monoclinic CsK2Te2 (#11) by r2SCAN+rVV10 -> free-carrier plasma frequency 1.86 eV, r.m.s. Fermi speed 11.0 ×10⁵ m/s, electrical resistivity times electron MFP 169 ×10⁻¹⁶ Ω m², ħω_p,min 0.22 eV, max. plasma freq. 3.20 eV, ρ × λ (best axis) 58.1 ×10⁻¹⁶ Ω m²
cubic Pd3VS4 (#215) by r2SCAN -> mean Bader charge on palladium atoms 0.26 e, mean Bader charge on vanadium atoms 1.45 e, mean Bader charge on sulfur atoms -0.56 e
tetragonal La14YAl (#123) by r2SCAN -> Al 3p orbital occupancy per atom 2.0, centre of gravity of the occupied Al 3p states with respect to the Fermi energy -1.32 eV
triclinic MgMnV4O12 (#1) by r2SCAN+U -> Mn local moment 3.38 μ_B
Tl5Os2Br12 (P-1) by r2SCAN+rVV10 -> computed fundamental gap including spin–orbit effects 0.00 eV
rhombohedral Y4PtZn2Al (#166) by r2SCAN -> Al quadrupolar coupling magnitude 2.08 MHz, highest Al NQR frequency 0.625 MHz
TiIrSi (P-62m) by r2SCAN -> DOS(E_F) (with SOC) 0.59 per eV per atom, E_coh with spin-orbit coupling 6.26 eV per atom
rhombohedral Ti8C4ON3 (#166) by r2SCAN -> average QTAIM atomic volume of Ti 7.8 Å3, average QTAIM atomic volume of C 12.2 Å3, average QTAIM atomic volume of O 10.8 Å3, average QTAIM atomic volume of N 11.7 Å3
tetragonal Na2GaAlO4 (#82) by r2SCAN -> closest Al–O contact distance 1.77 Å, closest Ga–O contact distance 1.85 Å, closest Na–O contact distance 2.32 Å
monoclinic Ac3ZnGe (#12) by r2SCAN -> average volume per atom 34.1 Å³/atom
cubic Ba2MnIrO6 (#225) by r2SCAN+U -> mean Bader charge on barium atoms 1.60 e, mean Bader charge on manganese atoms 1.62 e, mean Bader charge on iridium atoms 2.21 e, mean Bader charge on oxygen atoms -1.17 e
monoclinic ZrW2O8 (#12) by HSE06 -> computed energy band gap 4.78 eV [experimental value: ZrW2O8 (P213): band gap = 4.0 eV (powder)]
SrMgAsBr (R-3m) by r2SCAN+rVV10 shifted to the HSE06 gap -> ordinary index n_o at 589 nm (E ⊥ c) 2.51, RI at 589 nm (along c) 2.43
Sr3CaTc2N6 (P-3m1) by r2SCAN shifted to the HSE06 gap -> computed absorption onset energy minus bandgap 0.31 eV, lowest photon energy with direct absorption coefficient α_dir ≥ 10 μm⁻¹ 3.72 eV, α_dir(589 nm) 0.00 per μm, ideal solar cell efficiency for a 0.5 μm thick absorber with direct absorption only 12.8 %
monoclinic C6H2O2F4 (#14) by r2SCAN+rVV10 -> F 2p orbital occupancy per atom 5.3, mean energy of the filled fluorine 2p states measured from the valence band edge -6.48 eV
La2Ga5Al (Amm2) by r2SCAN -> ΔE_f -0.63 eV per atom